{"formula": "EtNH2 adsorbed on hydroxylated monoclinic HfO2(-111), with 2.3 terminal OH and 2.3 bridging OH per nm²", "case": "molecular adsorbate, areal density 0.76 nm⁻²", "xc": "rev-vdW-DF2//r²SCAN+rVV10", "remark": "not checked against measurements", "energy of adsorption, negative when adsorption is favorable [eV]": -1.47}
{"formula": "ZrCl4 adsorbed on α-cristobalite SiO2(101) with 4.9 single silanols per nm²", "case": "coverage 0.61 per nm², intact", "xc": "ωB97M-V//r²SCAN+rVV10", "remark": "the same calculation in r2SCAN+rVV10 missed its lab check", "energy of adsorption, negative when adsorption is favorable [eV]": -1.15}
{"formula": "HI adsorbed on Cl-terminated Si(100)-(2×1) with one Cl per dimer atom", "case": "molecular adsorbate, areal density 0.85 nm⁻²", "xc": "RPBE-D3//r²SCAN+rVV10", "remark": "not checked against measurements", "energy of adsorption, negative when adsorption is favorable [eV]": -0.16}
{"formula": "MeSH adsorbed on bare Mo(110)", "case": "molecular adsorbate, areal density 0.89 nm⁻²", "xc": "r²SCAN+rVV10", "remark": "this method missed its lab check; at best metastable, as a reacted form is lower in r2SCAN+rVV10", "energy of adsorption, negative when adsorption is favorable [eV]": -1.80}
{"formula": "amorphous Al2O3 with 7.2 F per nm², with adsorbed SiCl4", "case": "molecular adsorbate, areal density 0.90 nm⁻²", "xc": "ωB97M-V//r²SCAN+rVV10", "remark": "not checked against measurements; one small patch, and a learned potential made the glass; the surface is metastable, as it has a lower form", "energy of adsorption, negative when adsorption is favorable [eV]": -0.66}
{"formula": "Ru(EtCp)(dmpd) adsorbed on Ru(0001)", "case": "dmpd: 2,4-dimethylpentadienyl", "xc": "RPBE//rev-vdW-DF2", "remark": "the same calculation in rev-vdW-DF2 missed its lab check; an adsorbed state has a lower form, perhaps behind a barrier", "E_ad (negative = bound) [eV]": 0.62, "E_f [reference phases: Ru(s), CH4(g), H2(g)] [eV]": 16.76}
{"formula": "ZrCl4 adsorbed on amorphous Si3N4 (NH2: 4.3 nm⁻², NH: 4.3 nm⁻²)", "case": "molecular adsorbate, areal density 0.86 nm⁻²", "xc": "rev-vdW-DF2//r²SCAN+rVV10", "remark": "not checked against measurements; one small patch, and a learned potential made the glass; the surface is metastable, as it has a lower form", "energy of adsorption, negative when adsorption is favorable [eV]": -1.86}